First-principles data

amorphous InGaZnO4 of low density (5.53 g/cm³), Ga atom (bonded to 4 O at 1.77 to 1.88 Å), defect-free, quenched sample 7 by LAK on r²SCAN geometries (remark: such values missed their lab check; a learned potential made the glass) → ⁷¹Ga quadrupole coupling C_Q (eQV_zz/h) -24.2 MHz